Simulation summary

rhombohedral Al5As4Bi3In2 (space group R3m, no. 160), +1.6% uniaxial strain along [1-100]
functional: r²SCAN
avg. transverse strain εT: -0.398 %